First-principles data

Formula	Space group	Functional	Calculated band gap with SOC [eV]	lab value
Ta5VMo6	Immm	r²SCAN	0.00	-
LiAgSn2Se4	Fmm2	HSE	0.00	-
Cs3TlPu2Cl9	C2/m	r²SCAN+rVV10	0.00	-
Ba2Rh4InSn3	P-4m2	r²SCAN	0.00	-
BiSbAs2	Pm	HSE	0.00	-
IrIn3Sn	C2/m	r²SCAN	0.00	-
Hf2CoGa	P21/m	r²SCAN	0.00	-
BaNiSbH2	P63/mmc	HSE	0.00	-
Co4IrGa5	P4/mmm	r²SCAN	0.00	-
PdAu2Te6	P-31m	r²SCAN+rVV10	0.00	-
IrZn2Al	I4/mmm	r²SCAN	0.00	-
Sc2SnC	R-3m	r²SCAN	0.00	-
Ca2PdPt2	C2/c	r²SCAN	0.00	-
Ca2Ag3Sn2	C2/m	r²SCAN	0.00	-
PaNiAs	P-6m2	r²SCAN	0.00	-
LuOsB2	Pnma	r²SCAN	0.00	band gap 0 eV (B2LuRu type, a metal, no gap)
AlIrO4	I41md	r²SCAN	0.00	-
TaNbPd	P4/nmm	r²SCAN	0.00	-
CsPdTe	C2/m	r²SCAN+rVV10	0.00	-
PdPt2Sb2	R-3m	HSE	0.00	-
Pd2Te3	R-3c	HSE	0.00	-
Rh3Sn2Sb2	P21/c	r²SCAN	0.00	-
Ta2RhAl3	P63/mmc	r²SCAN	0.00	-
Ba3WN3	P63/m	r²SCAN+rVV10	0.00	-